non-crystalline As2Se3, reaction As-Se + HCl → As-Cl + H-Se of one molecule with one As-Se bond, at one 2.43 Å bond picked for a low transition state and for a low product, with the attacked As bonded to 3 Se, and the leaving Se to 2 As at an angle of 88° to the bond; r2SCAN+rVV10 (remark: a learned potential made the glass); zero-point correction ΔE_ZPE for the intact molecule adjacent to the bond before reaction (vs. isolated molecule and pristine glass) 0.04 eV; zero-point contribution to the energy of reaction (referenced to the isolated molecule and pristine glass) 0.04 eV